With DFT-r2SCAN, we obtain for chalcopyrite TlAgSe2 (I-42d) a magnetic moment of 0.00 Bohr magnetons per atom. Calculations on MnFeGaO4 (Imma) with DFT-r2SCAN yield a density of 5.38 g/cm^3, an E_compound − E_competing phases of 15 meV/atom and a cohesive energy of the solid of 5.07 eV per atom.